Computed values

| compound | space group | functional | average volume per atom [Å^3/atom] |
|---|---|---|---|
| HgTiO3 | R-3 | HSE | 12.3 |